Computed values

Q: What does DD-PBE0 on HSE06 geometries give for the (S_O–H_i) defect complex in baddeleyite-type hafnium(IV) oxide (charge 0, spin 1/2, on the O site with 3 Hf at a mean 2.08 Å, about C1 symmetry, nucleus: H with 1 S at 1.84 Å and 2 Hf at 1.98 to 2.36 Å, part of the defect and with the most spin) (remark: this charge is never the stable one)?
A: The ¹H isotropic hyperfine coupling constant is 627 MHz, the ¹H dipolar hyperfine coupling T (A∥ = a_iso + 2T) is 7.97 MHz and the ∫(ρ↑ − ρ↓) dV over the atom's Voronoi cell is 0.366 electrons.

Q: What does HSE06 give for the (Si_Zr–H_i) defect complex in monoclinic zirconium(IV) oxide (charge 0, spin 1/2, about C1 symmetry, nucleus: H with 1 O at 1.00 Å, part of the defect, 1.93 Å from the atom with the most spin) (remark: this charge is never the stable one)?
A: The ¹H isotropic hyperfine coupling constant is -5.45 MHz, the ¹H dipolar hyperfine coupling T (A∥ = a_iso + 2T) is 36.1 MHz, the ∫(ρ↑ − ρ↓) dV over the atom's Voronoi cell is 0.226 electrons, the site-projected net spin of s character (PAW sphere) is 0.001 electrons and the spin-up minus spin-down p occupation in the atom's PAW sphere is 0.021 electrons.